Computed values

Sn2OBr2 in C2/m by r2SCAN+rVV10 shifted to the HSE06 gap => theoretical absorption onset relative to the band gap 0.21 eV, threshold energy for direct absorption of 10 per micrometer 2.66 eV, α<sub>dir</sub>(589 nm) 0.00 per μm, maximum theoretical PV efficiency for a 0.5-micrometer-thick absorber (direct absorption only) 13.8 %
Ag<sub>4</sub>Ca<sub>2</sub>In<sub>3</sub> in P-3m1 by r²SCAN => 450 nm reflectance 68 %, 550 nm reflectance 71 %, 633 nm reflectance 76 %, 650 nm reflectance 75 %